| Crystal | Symmetry | Case | Method | Result |
|---|---|---|---|---|
| MoW4S6Te4 | Cm, No. 8 | - | rVV10 | direction-averaged hole mass mh (harmonic mean) 1.042 m0; G_VRH 28.70 GPa; VRH-averaged elastic modulus E 71.32 GPa; Poisson's ratio from the Hill-averaged bulk and shear moduli 0.242 |
| (10-10) intermetallic Sc4RuCu2Ga surface | R-3m, No. 166 | 6.6-Å-thick slab | hybrid DFT (HSE06) | electronic density of states near the Fermi level (within about 0.2 eV) 0.521 states/eV per atom |